transition-state theory on ωB97M-V//r²SCAN+rVV10 run on OH-terminated amorphous HfO2 (6.7 OH nm⁻²), bis(ethylcyclopentadienyl)ruthenium adsorbed on a full inhibitor layer of butylphosphonic acid (bound by BuPO3H2 + OH* → PC4H10O3* + H2O; 3.3 per nm²), less one molecule per cell,, 1.19 nm² cell, gas at 10 Pa (remark: not checked against measurements; one patch of a glass that a learned potential made; with estimated vibrations) finished: log10 of the equilibrium fractional coverage of the molecular (non-dissociated) precursor state at 250 °C, ignoring its reactions = -0.8
r²SCAN run on InGaZnO4 in the amorphous state, O atom (bonded to 2 In and 1 Ga; 2.98 Å from the defect) at an O vacancy holding one H (charge -1; as H on metal; the missing O was bonded to 2 In and 1 Ga; nearest metals Ga at 2.1 Å, Ga at 2.3 Å, In at 2.6 Å, In at 2.8 Å and In at 3.5 Å) (remark: not checked against measurements; a learned potential made the glass; it may ionize in a larger cell; metals trap two of the electrons, and in HSE06 such forms are almost never as stable as charge +1; without the cell's charged background, about 0.2 eV higher per unit of positive charge; with the core hole its sign may differ) finished: initial-state O 1s core-level binding energy shift relative to the O average in the defect-free film = -0.13 eV, O 1s BE shift (initial state only, same atom, defective minus pristine) = 0.03 eV
r²SCAN+rVV10 run on wurtzite AlN doped with 16.7% Y on the cation sites, stress-free, one quasi-random Al40Y8N48 cell (remark: this method missed its lab check) finished: electromechanical coupling coefficient k_t² = 9.9 %
HSE06 ΔSCF run on SiO2 on the {0001} faces of 4H-SiC (structural model 4), C atom (bonded to 1 N at 1.52 Å and 3 Si at 1.96 to 1.98 Å; bonded to the added N; 1.3 Å into the 4H-SiC from the interface at the Si face (0001) of 4H-SiC) at a C dangling bond (backed by three C, a C on a Si site of the top layer) with N in place of the C (charge +1; spin moment 1 μB; 1.1 Å into the 4H-SiC from the interface at the Si face (0001) of 4H-SiC) in a stack (remark: atoms' shifts narrowly missed their lab check; one small model of the interface; the mean of any spin-split line) finished: C 1s CLS vs. the same atom with the defect absent = 1.61 eV
scalar-relativistic LDA run on H–Y pair (neutral atoms, isolated), lowest electronic state found, relative to the separate atoms (remark: not checked against measurements) finished: energy relative to the separated atoms at R = 1.2 Å = 1.982 eV, energy relative to the separated atoms at R = 1.3 Å = 0.111 eV, energy relative to the separated atoms at R = 1.4 Å = -1.181 eV, energy relative to the separated atoms at R = 1.5 Å = -2.056 eV
PBEsol + Boltzmann transport with a constant mean free path run on C1 Pb1 Sc3 in Pm-3m, cubic, r2SCAN structure (remark: the same calculation in r2SCAN missed its lab check) finished: effective carrier density derived from the magnitude of the averaged Hall coefficient at 295 K = 1.45 ×10²² cm⁻³, ratio of Hall mobility to mean free path (in nm) at 295 K = 2.12 cm2/V·s
ωB97X-D3(BJ) run on gaseous MoO2Cl2(NHMe2)⁺, doublet, in loosely held pieces, cation of: dichloro(dimethylamine)dioxomolybdenum finished: zero-point vibrational energy (ZPVE) = 2.755 eV
RPBE-D3//r²SCAN+rVV10 run on EtSH adsorbed on Si0.5Ge0.5(100)-(2×1), with one H on each dimer atom, coverage 0.82 per nm², intact (remark: not checked against measurements; one random arrangement of the alloy) finished: adsorption energy, negative when adsorption is favourable = -0.27 eV
transition-state theory on RPBE with PBEsol's prefactor run on isolated Rh adatom at an Bi-alloyed B-type step edge on Rh(111) (Bi in alternate edge sites) (remark: the same calculation in r2SCAN+rVV10 missed its lab check on barriers; the added element's arrangement is assumed; only a scale, as the barrier is under 3 kT) finished: per-path rate constant for adatom hopping on the terrace at 400 °C = 1.2e+11 s⁻¹
r²SCAN-D4//ωB97X-D3(BJ) run on gas-phase dissociative ionization e⁻ + In(C5Me5)Me2 → InMe2⁺ + C5Me5 + 2 e⁻ (remark: not checked against measurements) finished: reaction threshold energy from thermochemistry at 0 K = 7.97 eV
HSE06 on r²SCAN geometries run on In-Ga-Zn oxide (amorphous, 2:2:1 metal atomic ratio), Ga atom (bonded to 4 O at 1.81 to 1.96 Å), defect-free, quenched sample 2 (remark: such values missed their lab check; a learned potential made the glass) finished: ⁷¹Ga NMR quadrupolar coupling parameter C_Q = 23.4 MHz
PBEsol run on perovskite SrTiO3 with 5 Ba for Sr in 8 formula units, one quasi-random cell, stress-free, space group Cm (remark: not checked against measurements) finished: lowest non-acoustic phonon frequency at the gamma point (40-atom cell, LO-TO splitting omitted) = 94 cm^-1, highest optic-mode wavenumber at the Brillouin-zone centre (cell of 40 atoms, LO–TO splitting omitted) = 792 cm^-1
transition-state theory on HSE06-D3(BJ)//r²SCAN+rVV10 run on hydroxylated (-111) surface of monoclinic ZrO2, with 4.5 bridging OH groups per nm², reaction O-H* + MoO2Cl2 → O-MoO2Cl* + HCl at a full inhibitor layer of acetylacetone (enol) (bound by Hacac + OH* → C5H7O2* + H2O; 3.0 per nm²), less one molecule per cell,, 1.33 nm² cell, gas at 10 Pa (remark: not checked against measurements; from a constrained structure, not a true saddle; the reference layer relaxed to a lower form; with estimated vibrations) finished: log10 of the reaction probability at 400 °C = 0.0
PBE0-D3(BJ)//ωB97X-D3(BJ) run on gas-phase dissociative ionization e⁻ + MoCpH(CO)3 → MoCpH(CO)2⁺ + CO + 2 e⁻ (remark: not checked against measurements) finished: reaction threshold energy from thermochemistry at 0 K = 9.54 eV
HSE06 on r²SCAN geometries run on Si in Fd-3m, cubic, substitutional Sn on the Si site at the 90° Shockley partial dislocation, Burgers vector 1/6⟨112⟩, line along ⟨110⟩, glide plane (111), core structure: glide set, with the double-period reconstruction, one defect per 15.4 Å of line (remark: the same calculation in r2SCAN missed its lab check) finished: E_b to the dislocation (q = 0, E_b > 0 attractive) = 0.50 eV
r²SCAN+rVV10 run on Ta3N5 in the amorphous state, reaction Ta-N + H2O → Ta-OH + H-N of one molecule with one Ta-N bond, at one 1.91 Å bond picked as typical, with the attacked Ta bonded to 4 N, and the leaving N to 3 Ta at angles of 109° and 133° to the bond, in the product (remark: a learned potential made the glass; other bonds change too; the molecule splits at another bond first; the attacked bond doesn't fully break) finished: Bader effective charge of the Ta being attacked = 2.53 e, Bader charge on the leaving N atom = -1.51 e, QTAIM charge of the molecule's O atom = -1.32 e, q_Bader(transferred H) = 0.46 e